compound; space group; system; method; remark; result
OH-terminated amorphous HfO₂ (6.7 OH nm⁻²); -; "C atom (in CH3; bonded to 3 H, and to O of the surface) of reacted CH2 (turned into CH3 (with H from the slab, on O)), areal coverage of 0.84 per square nanometer"; PBEsol ΔSCF on r2SCAN+rVV10 geometries; "its lab check passed, but had no case like this; one small patch, and a learned potential made the glass; other products may be lower"; C 1s BE (vs. E_vac of the adsorbate-free surface, one-point calibration to experiment) 290.45 eV
low-density amorphous InGaZnO₄ (5.24 g/cm³); -; "O atom (bonded to 4 In; 3.67 Å from the defect) at interstitial H (charge +1; as a hydroxyl; nearest metals Zn at 2.4 Å, Zn at 2.4 Å, In at 2.7 Å, In at 2.7 Å and In at 2.7 Å)"; r²SCAN; "not checked against measurements; a learned potential made the glass; without the cell's charged background, about 0.2 eV higher per unit of positive charge; with the core hole its sign may differ"; "initial-state O 1s binding energy relative to the average for oxygen in the defect-free film -0.24 eV; initial-state oxygen 1s core-electron binding energy minus that of the same atom without the defect -0.12 eV"
gas-phase reaction SeH(SMe) → Se + MeSH; -; -; PBE0-D3(BJ); "not checked against measurements; the saddle lies below the separated products; the products need a change of spin"; "enthalpy of activation at 298 K (one step) 135.9 kJ/mol; entropy of activation at 298 K and 1 bar (one step) -4 J/(mol K)"
an O vacancy near the interface of amorphous HfO2 on amorphous InGa3Zn2O8; -; 2.6 Å into the amorphous InGa3Zn2O8 from interface 2, total charge +1, reaction: H in the O vacancy → the vacancy + H on a nearby anion; HISS; "one path at one site in one model; not checked against measurements"; barrier for the forward reaction 1.70 eV
gas-phase dissociative ionization e⁻ + Zr(OMe)4(CO) → Zr(OMe)4 + CO⁺ + 2 e⁻; -; -; r2SCAN-D4//ωB97X-D3(BJ); not checked against measurements; thermodynamic threshold (T = 0 K) 13.95 eV
gas-phase dissociative electron attachment e⁻ + GeMe2(NH2) → GeMe2 + NH2⁻; -; -; r2SCAN-D4//ωB97X-D3(BJ); "not checked against measurements; a structure keeps a stray imaginary mode"; thermodynamic threshold (T = 0 K) 2.05 eV
wet chemical oxidation of the Ge-Si bond in SiGe (cluster model Ge(SiH₃)(OH)₂-SiH₃) by aqueous H₂O₂; -; stepwise oxidative pathway, 1 M etchant, 4 added explicit waters; PBE0-D3(BJ)/SMD//B3LYP-D4; "this method missed its lab check; the change with temperature is unreliable; ωB97M-V's barriers for Ge and SiGe are far above those from measured etch rates"; log10 k (Eyring, per bond, k in s⁻¹, 80 °C, 1 M etchant) -0.6
interstitial Sn in amorphous Ru₃₇Ta₃₇N₂₆; -; atom relaxed after insertion at the largest voids, unweighted mean over sites; r²SCAN; "this method missed its lab check; a learned potential made the glass; other atoms move most in some hops; single hops understate the barrier to diffusion"; "energy barrier of the most facile single hop 2.33 eV; saddle-point solution energy of the lowest-barrier hop vs. bulk Sn 4.22 eV"
the aqueous equilibrium [FeCl2(H2O)4] ⇌ [FeCl2(OH)(H2O)]⁻ + 2 H2O + H⁺; -; -; ωB97M-V/SMD//B3LYP-D4 with no outer waters and a literature proton hydration energy; "this method missed its lab check; the method's mean absolute error on like measurements is 4.1 log units"; "pKa (25 °C) 6.3; standard molar Gibbs energy of reaction at 25 °C 35.8 kJ/mol"
an isolated pair of neutral S and Cs atoms; -; lowest electronic state found, head-on collision, by centre-of-mass energy; scalar-relativistic ωB97M-V; not checked against measurements; "distance of closest approach at 1000 eV 0.586 Å; distance of closest approach at 3000 eV 0.3936 Å"
amorphous solid Cu₆₅C₃₅; -; amorphized by a melt-quench cycle; r2SCAN on PBEsol geometries; "some light atoms bonded to each other; not fully relaxed; a learned potential made the glass"; density of states at the Fermi level 0.19 states/(eV atom)
polar orthorhombic (Pca21) Hf0.5Zr0.5O2 with Zn on 3.12% of the cation sites and compensating vacancies on 1.56% of the O sites; -; stress-free, one quasi-random Zr16Hf15ZnO63 cell, single domain, axis 1 the long one and 3 along the polarization as counted from fluorite; LDA; not checked against measurements; "C11 388 GPa; C22 388 GPa; C33 383 GPa; C23 134 GPa; C13 127 GPa; C12 157 GPa"
H-covered Si(001)-2×1; -; "reaction Si2H6(g) + H* → SiH3* + SiH4(g) (exchange with a surface group; the two bonds swap partners) at a surface Ge atom next to Ge, cell cross-section 2.36 nm² parallel to the surface"; transition-state theory on ωB97M-V//r2SCAN+rVV10 with a CCSD(T) cluster correction; not checked against measurements; "log₁₀ of the rate of crossing the barrier from the gas, per free site, in s⁻¹, at p = 1 Torr and T = 400 °C -13.1; log₁₀ of the rate of crossing the barrier from the gas, per free site, in s⁻¹, at p = 1 Torr and T = 600 °C -9.4; log₁₀ of the rate of crossing the barrier from the gas, per free site, in s⁻¹, at p = 1 Torr and T = 800 °C -7.0; log₁₀ of the rate of crossing the barrier from the gas, per free site, in s⁻¹, at p = 1 Torr and T = 1000 °C -5.3; log10 of the rate coefficient in s⁻¹ for crossing the barrier out of the adsorbed state at 400 °C -5.7; log10 of the rate coefficient in s⁻¹ for crossing the barrier out of the adsorbed state at 600 °C -1.3"
bare Cu(111); -; "(cyclopentadienyl)tris(dimethylamido)hafnium adsorbed on a full inhibitor layer of diethyl sulfide (bound by Et2S → C4H9S* + ½ H2; 2.7 per nm²), 1.48 nm² cell"; transition-state theory on r2SCAN+rVV10; "not checked against measurements; with estimated vibrations"; log10 of the molecular desorption rate constant in s⁻¹ at 150 °C 11.6
organosilicate glass (SiCOH) with one methyl group to each Si (modelled as Si22C22O33H66); -; reaction Si-O + HCl → Si-Cl + H-O of one molecule with one Si-O bond, at one 1.63 Å bond picked as typical, with the attacked Si bonded to 3 O and 1 C, and the leaving O to 2 Si at an angle of 133° to the bond; r2SCAN on r2SCAN+rVV10 geometries; "barely checked against measurements; the glass is a bond-switching model; probably about 0.2 eV too low, to judge by coupled cluster on molecules"; "TS energy (relative to the isolated molecule and bare glass) 1.48 eV; activation energy relative to the molecule's lowest-energy state next to the bond 1.27 eV"
Si (elemental silicon); -; Auᵢ, defect charge of +1; PBEsol; "from a small supercell, whose images affect the defect strongly; rough, as an atom is too loosely held to be harmonic"; Au–Si stretching force constant for the 6 nearest Si neighbors 5.9 eV/Å²
vacancy at a Sn site in free-standing monolayer puckered SnS; -; -; HSE06; "one charge is never the lowest in HSE06 (negative U); such values missed their lab check"; "(0/+) defect level above the top of the valence band 0.13 eV; donor ionization energy (0/+) 2.11 eV; ε(+1/0) vs. vacuum -5.08 eV; acceptor ionization energy (-/0) 1.37 eV; (-/0) defect level below the bottom of the conduction band 0.86 eV; ε(0/-1) vs. vacuum -3.84 eV"
substitutional N at the O site in a-InGaZnO with In:Ga:Zn = 2:3:1; -; O site originally coordinated by Ga (1.83 Å) and two In (2.01, 2.33 Å), EF at the CBM, referenced to ½N₂ and ½O₂; HSE06 (relaxed in HSE06); "a learned potential made the glass; not checked against measurements, and a related check on crystals missed; one site in one model"; "formation energy in charge state +1 5.80 eV; formation energy in charge state 0 4.50 eV; formation energy in charge state -1 3.45 eV"
the reaction Mo(HCl)NCl2* → MoNCl2* + HCl* on Mo/N-terminated β-Mo2N(001); -; -; harmonic transition-state theory on RPBE//rev-vdW-DF2; a bond is so stretched that an adsorbate may be little more than its pieces; "log10 of the forward rate constant in s⁻¹ at 200 °C 12.6; log10 of the forward rate constant in s⁻¹ at 300 °C 12.6; log10 of the forward rate constant in s⁻¹ at 400 °C 12.6"
CuAl₂ (copper dialuminide); No. 140; free-standing (110) nanofilm (thickness 1.41 nm), 13-layer slab, Al-terminated on both sides, outermost Al–Al interlayer spacing 1.35 Å before relaxation; r²SCAN; -; density of states at the Fermi level 0.355 states/(eV atom)
clean molybdenum (110) surface; -; "Mo(CO)6 adsorbed on a full inhibitor layer of hexanethiol (bound by HexSH → C6H13* + S* + ½ H2; 2.6 per nm²), less one molecule per cell,, cell footprint 1.54 nm²"; r2SCAN+rVV10; the adsorbed molecule has taken so much charge that it has all but reacted; "nearest-neighbor distance from the molecule's C to surface Mo 2.07 Å; elevation of the precursor's Mo above the highest non-hydrogen atom of the undisturbed layer -3.9 Å; total Bader charge of the adsorbed molecule -3.22 e"
anatase TiO2 with 1 Be for Ti and 2 Ta for Ti in 8 formula units; -; lowest arrangement found, stress-free, space group P1, the ideal anatase cell's axes a ≤ b; PBEsol on r2SCAN+rVV10 geometries; not checked against measurements; "mean Be Born charge Z* parallel to a 2.58 e; average Born effective charge of Be along the b axis 2.09 e; avg. Be Born effective charge (BEC, cc component) 2.29 e; mean O Born charge Z* parallel to a -2.94 e; average Born effective charge of O along the b axis -3.03 e; avg. O Born effective charge (BEC, cc component) -2.64 e"
m-zirconium oxide; -; F_O, Wyckoff position 4e, coordinated by 3 Zr and 1 O at an average distance of 2.21 Å; DD-RSH-CAM; this method missed its lab check on levels; PL FWHM (300 K, hole capture, initial charge 0) 0.65 eV
gaseous ozone (O3); -; O atom (bonded to 2 O), molecule in vacuo; RPBE ΔSCF on r2SCAN+rVV10 geometries; -; "O 1s CEBE (vs. vacuum, calibrated to one measured line) 547.03 eV; ΔEB(O 1s) relative to O bound to 2 H in H₂O(g) 7.13 eV"
amorphous-phase SrTiO₃; -; reaction Sr-O + H2O → Sr-OH + H-O of one molecule with one Sr-O bond, at one 2.65 Å bond picked as typical, with the attacked Sr bonded to 7 O, and the leaving O to 1 Ti and 3 Sr at angles of 101°, 116° and 125° to the bond, before the molecule comes; r2SCAN+rVV10; a learned potential made the glass; "net charge on the attacked Sr by Bader partitioning 1.66 e; atoms-in-molecules (AIM) net charge of the leaving oxygen -1.32 e"
CHCHCHC* → CHCHC* + CH* on Si-terminated Mo₃Si(110); -; -; rev-vdW-DF2; not checked against measurements; energy of reaction with all species adsorbed separately 0.10 eV
amorphous oxide with a metal composition of In:Ga:Zn = 1:3:2; -; O atom (neighbours Ga at 1.86 Å (which has 4 O), Ga at 1.94 Å (4 O), Zn at 2.17 Å (5 O), In at 2.20 Å (5 O)), melt-quench model no. 2, without defects, 1 eV smearing, energy calibration from the experimental ZnO peak position; LAK with a full core hole on r2SCAN geometries; "not checked against measurements; a learned potential made the glass"; "O K-edge absorption cross section at the 1st of 2 peaks 1.10 Mb; oxygen K-edge photoabsorption cross section at peak 2 of 2 1.05 Mb"
β-Si3N4; P63/m; Re on Si's site, net spin 1 μB at charge 0 and 0 μB at charge -1; r²SCAN; such values missed their lab check; "0 K emission peak width (FWHM) for capture of a CBM electron by the 0 charge state 0.48 eV; PL FWHM (0 K, hole capture, initial charge -1) 0.48 eV"
polar orthorhombic (Pca21) ZrO2 with Ga on 6.25% of the cation sites and compensating vacancies on 1.56% of the O sites; -; stress-free, one quasi-random Zr30Ga2O63 cell, lowest unconstrained path found for polarization reversal in 32 formula units; r2SCAN+rVV10; -; "V/N_cation at the transition state 33.88 Å^3; calculated bandgap (at the transition state) 3.99 eV"
Ni(Me-amd) adsorbed on Al/Ni-terminated NiAl(110); -; Me-amd: N,N'-dimethylacetamidinate; optB88-vdW//rev-vdW-DF2; the same calculation in rev-vdW-DF2 missed its lab check; formation energy taking Ni(s), CH₄(g), NH₃(g) and H₂(g) as the reference states 3.68 eV
gas-phase dissociative ionization e⁻ + AlCl(OEt) → Al(OEt)⁺ + Cl + 2 e⁻; -; -; B2GP-PLYP-D3(BJ)//ωB97X-D3(BJ); not checked against measurements; thermodynamic threshold (T = 0 K) 11.51 eV
L12 Ir₃Zr; -; r2SCAN lattice parameters and atomic positions; r2SCAN + Boltzmann transport with a constant relaxation time; this method missed its lab check on Hall coefficients for a constant mean free path; weak-field ordinary Hall coefficient at 295 K 2.28 ×10⁻¹⁰ m³/C